HSE06+D3 run on diindium trisulfide (space group R-3m, #166) finished: computed minimum direct energy gap = 1.870 eV, median optical transition energy E_med = 6.256 eV [experiment: In2S3 (β, tetragonal, spinel type, I41/amd): smallest direct gap 2.03 eV]
r²SCAN run on Ti3Rh2NiGa2Al (space group Amm2, #38) finished: volume per atom = 15 Å^3/atom
r²SCAN run on Nb3Mn5Co3Zn (space group P3m1, #156), +0.75% uniaxial strain along [0001] (remark: doubtful) finished: magnetic moment = 0.2 μ_B/atom
SevenNet-l3i5 (machine-learned potential) run on Hf4Fe3Pt (space group Pmmm, #47) finished: volume per atom = 16 Å^3/atom